[HSE06+BSE] trigonal IrSF (space group P3m1), sheet, 1L: binding energy E_b of the lowest-energy direct exciton = 1.337 eV, energy of the lowest optically active exciton = 2.160 eV
[DFT-r2SCAN] (11-20)-oriented rhombohedral HgZn4S3Te2 surface (space group R3m), film 6.1 angstroms in thickness: surface energy γ = 0.3 J/m2
[r²SCAN+D3(BJ)] monoclinic HfPtS3Se (space group Pm), sheet, thickness of 2 layers: theoretical band-gap energy = 0.9 eV
[DFT-r2SCAN] orthorhombic ordered PbSe0.5Te0.5 (space group Pmn21): mean atomic volume = 33 Å³ per atom
[DFT-HSE06] HfNi4Al3 (space group P4/mmm), neutral Al-on-Hf antisite, 32-atom cell: electronic DOS in a window of about ±0.4 eV centered on the Fermi energy = 0.356 states/eV per atom
[DFT-r2SCAN] tetragonal AlGaTeSe4 (space group I-4): mean atomic volume = 27 Å³ per atom
[DFT-r2SCAN] (11-20)-oriented trigonal Nb3WCN3 surface (space group P3m1), film 4.4 angstroms in thickness: electronic DOS in a window of about ±0.2 eV centered on the Fermi energy = 0.737 states/eV per atom
[GLLB-SC] monoclinic AsPN2F4 (space group Cm): conduction-band effective mass = 1.22 m0
[HISS+SOC] (100)-oriented tetragonal BaAl2S4 surface (space group P4/nbm), film 3.8 angstroms in thickness (remark: doubtful: it includes the strain energy of another functional's geometry): surface energy γ = 0.3 J/m2
[DFT-r2SCAN] (11-20)-oriented rhombohedral Ga4AlN2As3 surface (space group R3m), film 5.5 angstroms in thickness (remark: doubtful: it includes the strain energy of another functional's geometry): surface energy γ = 0.5 J/m2
[GAM] monoclinic Ag2CrGaO4 (space group C2/m), neutral missing Ag atom, 32-atom supercell (remark: doubtful): total spin moment per cell = 0.175 μB, highest spin magnetic moment among all atomic sites = 2.838 μB
[DFT-r2SCAN] tetragonal RuPt (space group P4/nmm), neutral Ru antisite on the Pt site, 36-atom supercell: electronic DOS in a window of about ±0.4 eV centered on the Fermi energy = 0.936 states/eV per atom
[DFT-PBEsol] chalcopyrite CuInS2 (space group I-42d), Zr replacing Cu, 1 out of 8: total spin moment per cell = 0.926 μB, highest spin magnetic moment among all atomic sites = 0.325 μB
[DFT-HSE06] ULa2O6 (space group P-3m1), (11-20) surface, 5.9 Å film: surface energy γ = 0.6 J/m2
[DFT-HSE06] monoclinic Sr2IrGa2 (space group C2/m) (remark: doubtful: it includes the strain energy of another functional's geometry): ΔE_f = -0.5 eV atom⁻¹
[DFT (LDA)] monoclinic CsVSe2 (space group C2/c): theoretical band-gap energy = 0.0 eV
[MS0] cubic Y4RhAl (space group F-43m), Tl replacing Al, 1 out of 4: electronic DOS in a window of about ±0.4 eV centered on the Fermi energy = 0.755 states/eV per atom
[DFT (LDA)] orthorhombic SiS2, Ru replacing Si, 1 out of 16: total spin moment per cell = 2 μB, highest spin magnetic moment among all atomic sites = 1.064 μB
[r²SCAN+rVV10] cubic Ni3AuO (space group Pm-3m), Ga replacing Au, 1 out of 7: electronic DOS in a window of about ±0.4 eV centered on the Fermi energy = 0.965 states/eV per atom
[DFT-PBEsol] monoclinic Mg2GeSiO6 (space group P21/c): bulk elastic modulus = 220 GPa
[DFT-PBEsol] α-cristobalite SiO2 (space group P41212): median ħω of optical transitions = 12.86 eV
[DFT-r2SCAN] trigonal NaPdO6I (space group P312): a = 5.129 Å, unit-cell edge length c = 5.092 Å, ρ_calc = 5.043 g cm⁻³, ⟨d_NN⟩ = 1.962 Å, minimum interatomic distance = 1.894 Å
[DFT (LDA)] GaAlAs2 (space group P3m1), neutral Al vacancy (site 3 of 3), 36-atom cell, from the pure elements (remark: doubtful: it includes the strain energy of another functional's geometry): defect formation enthalpy ΔH_f = 4.1 eV
[DFT (LDA)] rhombohedral ordered In0.5Al0.5Sb (space group R3m), Ge replacing Al (site 2 of 2), 1 out of 8 (remark: doubtful): total spin moment per cell = 0.252 μB, highest spin magnetic moment among all atomic sites = 0.047 μB